(20-1)-oriented BiTeSe surface [C2/m], outermost layer Se, subsurface Te, from the bulk band edges; r2SCAN+rVV10; E_vac − E_VBM: 5.09 eV